We ran PET-MAD-S 1.6 (machine-learned potential) on a two-dimensional structure of ordered GeS0.5Se0.5 (P21/m) (1 ML) (remark: doubtful: it includes the strain energy of another functional's geometry) and found that its ΔEf is -0.16 eV/atom.

When AlGa3SbPAs2 (Pm) is calculated with DFT (PBEsol), the ΔEf is -0.29 eV/atom.